Computed values

* Al3Cu7Ag2 (Imm2), Ag_{Al}⁰ (next to 2 Ag and 10 Cu), 36-atom supercell, referenced to the pure elements: DFT (r2SCAN) E_form 1.08 eV
* Pt2S2SeTe (P3m1), V_{Se}⁰ (site 1 of 2), 36-atom supercell, referenced to the pure elements: HSE06+D3(BJ) (remark: doubtful: it includes the strain energy of another functional's geometry) E_form 2.47 eV